DFT results

When AtIBr2 (Cmc21) is calculated with MGGAC, the directionally averaged hole effective mass (harmonic mean) is 1.613 mₑ.

When C<sub>7</sub>H<sub>7</sub>NO<sub>2</sub>Te<sub>4</sub> (P2<sub>1</sub>/c) is calculated with PBEsol+D3(BJ), the directionally averaged hole effective mass (harmonic mean) is 1.398 mₑ.